Calculated properties

β-CuCNS (R3m, no. 160) was studied in M11-L, where its hole effective mass (harmonic mean over directions) equals 0.797 m_e. LiAc2OsSe6 (Fm-3m, no. 225) was studied in SevenNet-0 (machine-learned potential), where its cell volume per atom equals 24.5 Å³/atom. Within DFT-r2SCAN, BiBr3 (R-3) is found to have a theoretical bandgap energy of 3.19 eV. C4Se6 (P2_1/c, no. 14) was studied in PBE0, where its theoretical minimum direct band gap equals 2.495 eV. Pb4CdTe5 (C2/m, no. 12) (at 6 GPa) was studied in mBJ, where its theoretical bandgap energy equals 0.47 eV. LiAgCrO4 (I-4, no. 82) was studied in DFT-PBEsol, where its theoretical bandgap energy equals 1.46 eV. Within DFT-r2SCAN, Ru2NiAl (Fm-3m) (+0.5% biaxial strain in the (001) plane) is found to have a cell volume per atom of 12.8 Å³/atom. NiSeTe (P2_13, no. 198) (at 5 GPa) was studied in DFT-PBEsol, where its cell volume per atom equals 17.8 Å³/atom. Cu3SF8 (C222) was studied in DFT-r2SCAN, where its theoretical bandgap energy equals 0.00 eV. Within optB88-vdW, Mg2V2O7 (C2/m) (remark: doubtful) is found to have a m_e* of 2.32 m_e. Sn2Pb2GeSTe4 (Imm2, no. 44) (-1% (001) biaxial strain) was studied in DFT-PBEsol (remark: doubtful), where its m_e* equals 0.19 m_e. SnSi4C (Imm2) (-1.2% biaxial strain in the (001) plane) was studied in rSCAN, where its electronic density of states near the Fermi level (within about 0.2 eV) equals 0.157 states/eV per atom. C10H8P3O6V (C2, no. 5) was studied in N12, where its theoretical minimum direct band gap equals 0.480 eV. Nb2Mn4GeSi (P4/mmm, no. 123) was studied in DFT-HSE06, where its electronic density of states near the Fermi level (within about 0.2 eV) equals 0.167 states/eV per atom, its spin polarization near E_F equals -68.95 % and its max. atomic spin moment m_s equals 0.761 Bohr magnetons. Within HSE06+D3, Sb2AsS2 (C2/m, no. 12) (+1.5% (100) biaxial strain) is found to have a theoretical bandgap energy of 0.82 eV. HfSnS4 (C2/m, no. 12) (+3% (100) biaxial strain) was studied in DFT (LDA), where its theoretical bandgap energy equals 0.00 eV.